compound & space group & case & theory & remark & result \\
\hline
monoclinic hafnia & P2₁/c & indium substitutional on hafnium adjacent to the oxygen vacancy, 3-fold Hf-coordinated O site, mean distance 2.08 Å, total magnetic moment 1 μB for q = +2 and 0 μB for q = +1 & HISS & the host also self-traps holes; such values missed their lab check & vertical absorption energy for exciting a valence band electron to the defect at charge +2 2.25 eV \\
low quartz (silica) & - & carbon substitutional on silicon, total spin moment of 1 μB in the -1 charge state and 0 μB in the -2 charge state & DD-r2SCAN & it has rearranged away from the named sites; one charge is never the lowest (negative U); the same atoms are lower as another defect; such values missed their lab check & vertical defect-to-conduction-band transition energy, initial charge -2 3.49 eV; vertical PL energy, valence band hole captured by the defect at q = -2 7.09 eV \\